First-principles data

Q: What does r²SCAN give for a neutral molybdenum-on-tantalum antisite (site 3 of 4) in monoclinic Mo₂NbTa₄C₇ (space group Cm) (cell size N_atoms = 42)?
A: The average outward displacement of the defect's nearest neighbors is 0.030 Å and the largest host-atom relaxation distance is 0.157 Å.